[G0W0@r²SCAN, before the exciton] B2F2O3Sr (P63cm): one-shot GW bandgap before subtracting the exciton binding energy = 10.86 eV